- CdCs2Ge4 [Imm2], gap: HSE06, wavelength: 1550, thickness: 500: an independent-particle absorption spectrum (r2SCAN+rVV10, shifted to HSE06's gap) (remark: on HSE06's gap) optical absorption coefficient α at 1550 nm 0.00 per μm, photovoltaic efficiency limit for an absorber thickness of 500 nm 14.6 %, refractive index at 1550 nm 2.78, Δn(1550 nm) 0.671
- KGa3 [I-4m2], gap: HSE06, wavelength: 1550, thickness: 500: r2SCAN with independent particles and HSE06's gap (remark: on HSE06's gap) optical absorption coefficient α at 1550 nm 4.63 per μm, photovoltaic efficiency limit for an absorber thickness of 500 nm 17.1 %